Computed values

At the r²SCAN+rVV10 level, Mg4ZnO4(OH)2 (space group P-3m1) shows a layer thickness d (between outermost atomic centres) of 13.70 Å, a single-layer strain on separation from the parent crystal of 0.0 %, a d_interlayer (bulk) of 14.56 Å and a distance of closest approach between atoms of different layers of 1.93 Å. At the r²SCAN+rVV10 level, Lu(NO3)(OH)2 (space group P2_1) shows a layer thickness d (between outermost atomic centres) of 8.77 Å, a d_interlayer (bulk) of 7.65 Å and a distance of closest approach between atoms of different layers of 1.91 Å. According to r²SCAN+rVV10, Cu(C4H4N2)(SCN) (space group P2_1) has a layer thickness d (between outermost atomic centres) of 10.00 Å, a d_interlayer (bulk) of 8.12 Å and a distance of closest approach between atoms of different layers of 2.40 Å. At the r²SCAN+rVV10 level, CuSbSe2 (space group R3m) shows a layer thickness d (between outermost atomic centres) of 4.05 Å, a single-layer strain on separation from the parent crystal of -0.4 %, a d_interlayer (bulk) of 6.92 Å and a distance of closest approach between atoms of different layers of 3.66 Å.